Computed values

amorphous SiO2 with 4.1 OH per nm², reaction O-H* + O-Y(OH)2* → (O)2Y(OH)* + H2O (condensation; following O-H* + YCp3 → O-Y(C5H5)2* + CpH and then O-Y(C5H5)2* + H2O → O-Y(C5H5)(OH)* + CpH and then O-Y(C5H5)(OH)* + H2O → O-Y(OH)2* + CpH; the grafted Y is bonded to two O and one OH of the surface), 1.45 nm² cell; RPBE//r2SCAN+rVV10 (remark: not checked against measurements; a surface group had already gained or lost an atom, unlike in the equation; may be largely strain; one patch of a glass that a learned potential made; the starting fragment isn't quite the equation's); Ea as the largest rise from a minimum to a saddle point 0.30 eV; reverse energy barrier from the product state before desorption 0.22 eV; overall energy barrier including desorption (largest rise from any state to a subsequent one) 0.67 eV
otherwise clean Ge (001)-2×1 surface with −1.5% in-plane lattice strain, reaction GeH3* → GeH2* + H* (decomposition of an adsorbed fragment; the group's H moves to a surface Ge atom that is three or more bonds from its site) at the two atoms of one dimer (Ge-GeH3 and Ge-H), 2.48 nm² cell; rev-vdW-DF2//r2SCAN+rVV10 (remark: r2SCAN+rVV10 missed its lab check on barriers; a lower path may exist); activation barrier 1.08 eV; reverse barrier 0.57 eV
F/Si(110) at a coverage of one F on every top-layer Si atom, etch step (*Si)SiF3 + H2O(g) → *SiH + SiF3(OH)(g) (H2O breaking the last Si-Si back bond; once the site has reacted with 2 F2), 1.25 nm² cell; r2SCAN+rVV10 (remark: this method missed its lab check on barriers); activation energy from the adsorbed state 0.85 eV; transition-state energy relative to the separated reactants 0.60 eV